DFT results

PaN [P63mc] by MACE-MPA-0 (machine-learned potential) => formation energy per atom -1.16 eV per atom
BiRuO<sub>3</sub> [R3c] by GGA-PBE (remark: doubtful: it includes the strain energy of another functional's geometry) => formation energy per atom -0.78 eV per atom
Ni<sub>2</sub>AsCl [P4mm] by rev-vdW-DF2 => volume per atom 17.0 Å³/atom
NbMoS<sub>4</sub> [Cm] by GFN1-xTB (tight binding) (remark: doubtful: it relaxed to a cell whose proportions differ from the given one's by over 8%) => lowest zone-center optical phonon frequency (negative if imaginary) 112.6 cm⁻¹